When Cs2KRbAu2P2 [No. 6] is calculated with r2SCAN, the softest optical mode frequency at q = 0 (negative if unstable) is 32.07 cm^-1.